Task: estimate the HSE06 on r²SCAN geometries result for an O atom (bonded to 3 In and 1 Ga; 3.69 Å from the defect) at interstitial H (charge +1; as a hydroxyl; nearest metals Ga at 2.5 Å, In at 2.6 Å, In at 2.7 Å, In at 2.9 Å and Ga at 2.9 Å) in amorphous InGaZnO4 (a-InGaZnO4) (remark: such values missed their lab check; a learned potential made the glass; includes a lasting rearrangement of the glass).
Answer: ¹⁷O quadrupole coupling C_Q (eQV_zz/h) 2.78 MHz